Computed values

| Compound | Symmetry | System | Theory | Remark | Result |
|---|---|---|---|---|---|
| Si2N2O | Cmc21 | C on N's site next to a vacancy of N, charge -1, spin 1/2, about C1 symmetry, nucleus: N with 3 Si at 1.70 to 1.77 Å, 4.47 Å from the atom with the most spin | HSE06 | - | local p-channel spin population (PAW-sphere projection) 0.034 electrons |
| anatase TiO2 with 1 Sr for Ti and 2 interstitial H in 8 formula units | - | lowest arrangement found, stress-free | LDA | the same calculation in r2SCAN+rVV10 missed its lab check; the rutile cell is partly reconstructed; these methods wrongly put other TiO2 phases below rutile | relative phase energy E − E(rutile) -85.8 meV per formula unit |
| the gas-phase ion-pair formation e⁻ + iPrCpH → C7H9⁺ (SMILES C[CH]C1=CC=CC1) + CH3⁻ + e⁻ | - | parent molecule: 1-isopropylcyclopentadiene | r2SCAN-D4//ωB97X-D3(BJ) | not checked against measurements | 0 K thermochemical limit for the reaction 9.14 eV |
| amorphous In-Ga-Zn oxide (In:Ga:Zn = 1:1:2) | - | O atom (bonded to 1 Ga and 2 Zn at 1.81 to 1.93 Å), defect-free, quenched sample 5 | r2SCAN with semicore states | such values missed their lab check; a learned potential made the glass | nuclear quadrupole coupling constant C_Q of ¹⁷O 3.64 MHz |
| polar orthorhombic (Pca21) ZrO2 with La on 6.25% of the cation sites, Ge on 3.12% of the cation sites and compensating vacancies on 1.56% of the O sites | - | stress-free, one quasi-random Zr29La2GeO63 cell, uniform polarization reversal with the polar and spacer layers swapping roles | r2SCAN+rVV10 | includes an atom's hop to another site | average anion displacement relative to the cations 0.458 angstrom; anion effective charge Z_eff averaged over its displacement -1.98 e |
| tetragonal (P42/nmc) HfO2 with Al on 6.25% of the cation sites and compensating vacancies on 1.56% of the O sites | - | clamped to the polar phase's (111) plane at 0% biaxial strain, in its own lowest orientation, one quasi-random Hf30Al2O63 cell | r²SCAN | not checked against measurements; the tetragonal cell is distorted, and is tetragonal only on average | smallest pseudocubic lattice constant 5.056 angstrom; intermediate edge length of the pseudocubic cell 5.062 angstrom; pseudocubic long-axis length 5.216 angstrom |
| V_O–F complex near the a-Al2O3/a-InGaZnO4 interface | - | 2.5 Å from interface 2 on the amorphous InGaZnO4 side | HSE06 | one site in one model; a nearby site is lower; a lower state of another sort isn't counted; a lower structure may be missing; not checked against measurements | energy of reaction for passivation, atoms referenced to F2 molecules, Fermi energy at midgap of a-InGaZnO4 (negative = exothermic) -3.18 eV; reaction energy of passivation by HF with release of 1/2 H2, Fermi level at midgap of amorphous InGaZnO4 (negative = exothermic) -0.28 eV |
| single-layer In2S3 with an α-In2Se3-type structure | - | at -1% biaxial strain, in a form with sixfold metals and the middle anion moved along a lattice vector, on the polar form's lattice | GGA-PBEsol | not checked against measurements | total energy minus that of the polar structure -56.02 meV per 5-atom cell |
| He–Sn pair (neutral atoms, isolated) | - | vs. Ecm, classical scattering on the repulsive part of V(r), lowest state found | scalar-relativistic ωB97M-V | not checked against measurements | momentum-transport cross section for collisions at 100 eV 1.79 Å²; momentum-transport cross section for collisions at 300 eV 0.876 Å²; momentum-transport cross section for collisions at 1000 eV 0.357 Å²; momentum-transport cross section for collisions at 3000 eV 0.132 Å² |
| amorphous Al2O3 with 7.2 OH per nm² | - | trimethylaluminium adsorbed on a full inhibitor layer of bis(dimethylamino)dimethylsilane (bound by SiMe2(NMe2)2 + H* → SiC4H12N* + C2H7N; 1.8 per nm²), 1.11 nm² cell | transition-state theory on ωB97M-V//r2SCAN+rVV10 | not checked against measurements; one patch of a glass that a learned potential made; the slab has a lower form; with estimated vibrations | Arrhenius activation energy of molecular desorption at 250 °C 1.64 eV; base-10 logarithm of the rate constant for desorption of the intact molecule in s⁻¹ at 150 °C 0.3; base-10 logarithm of the rate constant for desorption of the intact molecule in s⁻¹ at 250 °C 4.0; base-10 logarithm of the rate constant for desorption of the intact molecule in s⁻¹ at 350 °C 6.6 |
| GaN(10-10), with one F on each top Ga and one H on each top N | - | etch step *NH + HF(g) → F (on 1 Ga) + *NH-H (HF splitting its H-F bond), 0.99 nm² cell | r2SCAN+rVV10 | not checked against measurements | pre-reaction adsorption energy (negative = favorable) -0.63 eV; reaction energy from separated reactants to product 0.71 eV |
| acetic acid adsorbed on Ir(111), with a quarter layer of O in fcc hollows (2×2) | - | non-dissociative adsorption, θ = 0.98 nm⁻² | rev-vdW-DF2 | at best metastable, as a reacted form is lower in r2SCAN+rVV10 | shortest interfacial O-Ir bond, adsorbate O to substrate Ir 2.14 angstrom |
| Pb-doped tetragonal (P42/nmc) ZrO2 with Pb on 3.12% of cation sites and compensating vacancies on 1.56% of O sites | - | zero external stress, random alloy modelled by one Zr31PbO63 SQS | r2SCAN+rVV10 | - | crystallographic density 6.207 g/cm3; effective polar phonon wavenumber 199 1/cm |
| amorphous In-Zn-O with In:Zn = 2:1 | - | O atom (bonded to 4 Zn; 2.74 Å from the defect) at interstitial H (charge +1; as a hydroxyl; nearest metals In at 2.6 Å, In at 2.6 Å, Zn at 2.7 Å, Zn at 2.8 Å and Zn at 3.0 Å) | HSE06 on r2SCAN geometries | such values missed their lab check; a learned potential made the glass; includes a lasting rearrangement of the glass | nuclear quadrupole coupling constant C_Q of ¹⁷O -2.79 MHz |
| gaseous [AlH3]2 | - | name: aluminium trihydride dimer | binary-encounter-Bethe (BEB) theory on Hartree-Fock orbitals with an ωB97M-V threshold | not checked against measurements | total electron impact ionisation cross-section at 12 eV 0.138 Å²; total electron impact ionisation cross-section at 15 eV 1.43 Å²; total electron impact ionisation cross-section at 20 eV 3.87 Å²; total electron impact ionisation cross-section at 30 eV 6.81 Å²; total electron impact ionisation cross-section at 50 eV 8.39 Å²; total electron impact ionisation cross-section at 70 eV 8.31 Å² |
| a free-standing (10-10) film of 4 cation layers cut from hexagonal (P-3m1) La2O3 | - | indexed on a 3.9 × 3.9 × 6.1 Å cell, bare | LDA on r2SCAN+rVV10 geometries | not checked against measurements; it may have no barrier to the lower form; only metastable | surface energy γ (mean of both faces) 1.59 J/m²; energy relative to the bulk hexagonal (P-3m1) phase 592.1 meV per cation; vacuum-level difference ΔE_vac between the two sides (absolute value) 0.03 eV |
| amorphous SiCN:H dielectric whose H atomic fraction is 21% (represented by Si46N32C26H28) | - | reaction Si-N + NH3 → Si-NH2 + H-N of one molecule with one Si-N bond, at one 1.79 Å bond picked for a low transition state and for a low product, with the attacked Si bonded to 1 H and 3 N, and the leaving N to 3 Si at angles of 89° and 120° to the bond | PBE0-D3(BJ) on r2SCAN+rVV10 geometries | the glass is a bond-switching model; this glass's gap and easiest reactions may be those of defects | calculated gamma-point energy gap of the simulation cell before exposure to the molecule 3.19 eV; calculated Γ-point electronic gap of the cell in the initial state (molecule in place, not yet reacted) 3.12 eV |
| gaseous SbMe2(NH2) | - | - | PBE0-D3(BJ) | - | shortest Sb-C bond length (center to ligand) 2.147 angstrom; upper end of the range of central Sb to ligand C distances 2.159 angstrom; coordination bond length Sb-N, central atom to ligand 2.039 angstrom; intrinsic atomic orbital charge on the central Sb 0.89 e; atoms-in-molecules (AIM) charge of the central Sb atom 1.27 e |
| gaseous butyrolactone | - | name: γ-butyrolactone | binary-encounter-Bethe (BEB) theory on Hartree-Fock orbitals with an ωB97M-V threshold | - | σ_max (total electron-impact ionization) 10.9 Å² |
| chlorinated rutile TiO2(110), with 2.6 terminal Cl and 2.6 bridging Cl per nm² | - | etch step *TiCl2 + HCl(g) → *TiCl2-Cl + H (on 1 O) (HCl splitting its H-Cl bond), at a site where one Ti atom starts bonded to O at 1.83, O at 1.84, O at 1.96, O at 2.01, Cl at 2.47, Cl at 2.50 Å, 1.15 nm² cell | RPBE//r2SCAN+rVV10 | not checked against measurements; a higher saddle may lie on the way; includes the strain of a crowded layer; sensitive to the slab's thickness; the saddle covers only a later part of the step | reaction barrier with respect to the adsorbed reactant 1.23 eV; apparent activation barrier relative to the separated reactants 1.40 eV; overall barrier height, max(Ej − Ei) for state j after state i 1.40 eV |
| gas-phase ion-pair formation e⁻ + MoCpF → MoCp⁺ + F⁻ + e⁻ | - | - | ωB97M-V//ωB97X-D3(BJ) | not checked against measurements | 0 K thermochemical limit for the reaction 8.91 eV |
| m-hafnium oxide | - | Si_Hf–Mg_Hf center, charge -2, C1 symmetry, local vibrational mode: the 2nd highest of 2, mainly a stretch of O-Si | r²SCAN | may lie within the host's longitudinal optical band | squared amplitude of the normalised mass-weighted eigenvector on one O atom at a distance of 1.65 Å from the defect Si 0.54; proportion of the vibrational mode's kinetic energy localised on the silicon of the defect 0.16; squared amplitude of the normalised mass-weighted eigenvector on one O atom at a distance of 1.64 Å from the defect Si 0.16; squared amplitude of the normalised mass-weighted eigenvector on one O atom at a distance of 1.69 Å from the defect Si 0.05 |
| the reaction Si(CH3)3(N(CH3)2)* → Si(CH3)3* + N(CH3)2* on Mo(110) | - | - | r2SCAN+rVV10//rev-vdW-DF2 | not checked against measurements | ΔrE for separately adsorbed species -1.14 eV |
| diamond cubic Si | Fd-3m | C on Si's site next to Zn on Si's site, charge 0, spin 1, about C3v symmetry, nucleus: Si with 4 Si at 2.36 to 2.37 Å, 3.85 Å from the atom with the most spin, mean of 3 alike | r2SCAN on HSE06 geometries | - | net spin within the atom's Voronoi cell 0.022 electrons |
| amorphous In-Ga-Zn oxide (In:Ga:Zn = 1:2:1) | - | In atom (neighbours O at 2.04, 2.13, 2.25 and 2.40 Å; H at 1.78 Å; nearest metal Ga at 3.05 Å; 1.78 Å from the defect) at interstitial H (charge -1; as H on metal; nearest metals In at 1.8 Å, In at 2.6 Å, In at 3.2 Å, In at 3.4 Å and Ga at 3.4 Å) | HSE06 on r2SCAN geometries | such values missed their lab check, which had only other elements; a learned potential made the glass; usually not the lowest form at this charge | ¹¹⁵In nuclear quadrupole coupling constant (C_Q) -338 MHz; EFG asymmetry parameter η 0.48 |
| hydroxylated monoclinic ZrO2(-111) facet bearing 4.5 bridging OH groups per square nanometer | - | H2O adsorbed on a full inhibitor layer of bis(dimethylamino)dimethylsilane (bound by SiMe2(NMe2)2 + H* → SiC4H12N* + C2H7N; 2.3 per nm²), slab cell with a surface area of 1.33 nm² | HSE06-D3(BJ)//r2SCAN+rVV10 | r2SCAN+rVV10 missed its lab check on layers' densities and losses | adsorption energy for molecular (undissociated) adsorption, negative if favorable -0.94 eV |
| GaAl7N8 | Cm | As on Ga's site, an ordered alloy | r2SCAN with HSE06 band edges | the host's gap may be too narrow | transition level (+2/0) above Ev 3.25 eV; transition level (+2/0) below Ec 1.98 eV |
| NH adsorbed on bare Ru(0001) | - | coverage 0.99 per nm², intact | r2SCAN+rVV10 | - | net Bader charge of the adsorbate -0.69 e; Δφ upon adsorption -0.30 eV; unsigned net spin moment of the adsorbate by Hirshfeld population analysis 0.00 Bohr magnetons |
| a free-standing (001) film of 6 cation layers cut from polar orthorhombic (Pca21) HfO2 | - | polar axis c, 1×2 cell, with 2 × (OH⁻ added on the positive face and H⁺ added on the negative face), doped with 1 Al for Hf and 1 F for O per 52 Å² cell, dopants in the middle layers | r2SCAN+rVV10 | not checked against measurements | average effective coordination number of Al 5.9; mean Al bond distance 1.929 angstrom; mean Al Bader charge 2.53 e; mean number of cations bound to F 3; mean F bond distance 2.250 angstrom; mean F Bader charge -0.85 e |
| Br-adsorbed Cu(111) (θ = 18.2 Br/nm², initially adsorbate-free surface) | - | removal of one surface atom as CuBr(g), A = 0.66 nm² per surface cell | RPBE//r2SCAN+rVV10 | not checked against measurements; a rebuilt layer, which a real surface needn't reach; an upper bound | removal energy of the most easily removed site found, with surface species providing any ligands 0.77 eV |
| orthorhombic nickel monosilicide (NiSi) | #59 | crystal structure from r²SCAN, cell edges a, b, c in order of increasing length | LAK | - | mean Fermi velocity vF 7.09 ×10⁵ m/s |
| gas-phase reaction SnH3 → SnH2 + H | - | - | CCSD(T)//PBE0-D3(BJ) | - | bond dissociation energy at 298 K (as an enthalpy) 199.2 kJ mol⁻¹ |